Computed values

With G0W0@r2SCAN, before the exciton, we obtain for Ba5Ta4O15 in P-3m1 a theoretical G₀W₀ quasiparticle gap (excitonic effects neglected) of 5.09 eV.